First-principles data

hydroxyl-terminated monoclinic HfO2 (-111) (terminal OH: 2.3 nm⁻², bridging OH: 2.3 nm⁻², H2O: 2.3 nm⁻²), surface O atom (bonded to 2 H and Hf; donating an H bond to F; 0.2 Å below the adsorbate-free surface's top heavy atom) beside reacted hexafluorobutadiene (split into F (on Hf) and C4F5 (on O)), at a coverage of 0.76/nm² / r2SCAN on r2SCAN+rVV10 geometries (remark: other products may be lower) / initial-state Bader charge of O (no core hole): -1.35 e / Bader charge of O with the core hole (hole charge included): -1.02 e